Calculated properties

At the MACE-MPA-0 (machine-learned potential) level, MnCoPd3Ni3 (P-4m2) (remark: not the ground state) shows a B0 of 170 GPa.
According to MACE-MPA-0 (machine-learned potential), tetragonal Lu8O8STe3 (P4/mmm) has a lowest q = 0 optical phonon frequency ν_opt (minus sign if imaginary) of -94.00 cm^-1.
At the MACE-MPA-0 (machine-learned potential) level, rhombohedral MgCdSiGeO6 (R3) (+1.5% biaxial strain in the (0001) plane) shows an atomic volume of 10.6 Å3/atom.
According to PBE+U, orthorhombic CaCrFeO4 (Pmmn) has a cell parameter a of 5.997 Å, a b of 11.16 Å and a c-axis lattice parameter of 5.169 Å.